Calculated properties

Formula, Space group, System, Method, Remark, Result
single Ru atom on freestanding 1H-MoS2 monolayer with one S vacancy in the top S layer, -, -, RPBE on r2SCAN+rVV10 geometries, the same calculation in r2SCAN+rVV10 missed its lab check, "E_sheet + E_free atom − E_sheet+atom at the most stable site 3.94 eV; transition-state energy for penetration relative to the free atom 0.10 eV; energy at the global minimum site vs. adatom on the pristine sheet -1.68 eV; saddle-point energy for permeation through the sheet, relative to an adatom on the pristine sheet 2.36 eV"
CuAl2, I4/mcm, "interstitial-interstitial C–O complex, θ-phase structure, supercell of 96 sites, pair separation 4.82 Å, no shared host neighbors, C with 4 Al neighbors, O with 4 Al neighbors", r2SCAN meta-GGA, not checked against measurements; may not be converged with the k-mesh, pair binding energy (positive when binding is favorable) -0.016 eV
one Li atom on free-standing monolayer h-BN with a four-atom hole (one N and its three neighbours), -, -, HSE06+rVV10 on r2SCAN+rVV10 geometries, the same calculation in r2SCAN+rVV10 missed its lab check, E_sheet + E_free atom − E_sheet+atom at the most stable site 4.56 eV; energy at the global minimum site vs. adatom on the pristine sheet -4.42 eV
one Bi atom on free-standing graphene with a Stone-Wales defect, -, -, RPBE on r2SCAN+rVV10 geometries, the same calculation in r2SCAN+rVV10 missed its lab check, "E_sheet + E_free atom − E_sheet+atom at the most stable site -0.23 eV; transition-state energy for penetration relative to the free atom 8.51 eV; energy at the global minimum site vs. adatom on the pristine sheet 0.11 eV; saddle-point energy for permeation through the sheet, relative to an adatom on the pristine sheet 8.39 eV"
one Ti atom on free-standing monolayer 1H-WS2 with a vacancy of one W and three of its S neighbours (cut from the upper face), -, -, r2SCAN+rVV10, this method missed its lab check, "E_sheet + E_free atom − E_sheet+atom at the most stable site 7.04 eV; transition-state energy for penetration relative to the free atom -6.93 eV; energy of the Ti atom at its global minimum site, bulk Ti as reference -2.17 eV; relative energy of the pass-through transition state (zero: Ti atom in its bulk) -2.05 eV; energy at the global minimum site vs. adatom on the pristine sheet -5.17 eV; saddle-point energy for permeation through the sheet, relative to an adatom on the pristine sheet -5.05 eV"
Al, Fm-3m, "F-N complex (off-center substitutional F at the Al site, interstitial N), 108-atom host supercell", RPBE on rescaled r2SCAN geometries, "not checked against measurements; takes r2SCAN's k-mesh correction, which is too large for this functional; may include binding to the vacancy beside F; the interaction reaches far, so further shells and periodic images may matter", maximum binding energy among the configurations examined (attraction positive) 0.334 eV
single Ru atom on freestanding 1H-WS2 monolayer with one S vacancy in the top S layer, -, -, HSE06+rVV10 on r2SCAN+rVV10 geometries, the same calculation in r2SCAN+rVV10 missed its lab check, "E_sheet + E_free atom − E_sheet+atom at the most stable site 4.70 eV; transition-state energy for penetration relative to the free atom 0.55 eV; energy at the global minimum site vs. adatom on the pristine sheet -2.47 eV; saddle-point energy for permeation through the sheet, relative to an adatom on the pristine sheet 2.78 eV"
one W atom on a free-standing h-BN monolayer with a four-atom vacancy (one N atom plus its three nearest neighbors removed), -, -, r2SCAN+rVV10, this method missed its lab check, "E_sheet + E_free atom − E_sheet+atom at the most stable site 11.95 eV; transition-state energy for penetration relative to the free atom -11.90 eV; energy of the W atom at its global minimum site, bulk W as reference -3.59 eV; relative energy of the pass-through transition state (zero: W atom in its bulk) -3.54 eV; energy at the global minimum site vs. adatom on the pristine sheet -11.61 eV; saddle-point energy for permeation through the sheet, relative to an adatom on the pristine sheet -11.56 eV"